First-principles data

Ti2WMoC3 (space group P1, No. 1), Cr at the Ti position (CrTi) (site 2 of 2), 1 in 8 / r²SCAN / DOS near EF (about ±0.4 eV): 0.366 states/eV per atom
FeTeSe (space group P2/m, No. 10), neutral interstitial He atom (He_i), 24-atom cell, from the pure elements / LDA (remark: doubtful: it includes the strain energy of another functional's geometry) / defect formation energy: 1.55 eV
MgCd2STe2 (space group Cm, No. 8), vanadium at the Cd position (site 3 of 4), 1 in 12 / GGA-PBEsol (remark: doubtful: the moment doesn't fit the electron count, so bands are partly filled on this k-mesh) / net magnetic moment of the simulation cell (spin only): 2.75 μB / highest spin magnetic moment among all atomic sites: 2.363 μB
HfIn2, slab cut parallel to the (001) plane, about 13 Å thick, with Al for the outermost In / r²SCAN / DOS near EF (about ±0.2 eV): 0.369 states/eV per atom